First-principles data

atomic N adsorbed on GaAs(100)-(2×2), ending in As dimers with one H each, coverage of 0.78 × 10¹⁴ cm⁻² | r2SCAN+rVV10 (remark: at best metastable, as a reacted form is lower in r2SCAN+rVV10; a bond of the surface opens) | minimum N-Ga distance between adsorbate N and surface Ga: 1.92 Å | minimum N-As distance between adsorbate N and surface As: 1.82 Å